DFT results

r2SCAN run on β-Nb2N [P-31m], (10-11) surface finished: surface energy = 2.82 J/m2
r2SCAN run on Ru2VIn [P4/mmm] finished: formation energy = -0.28 eV/atom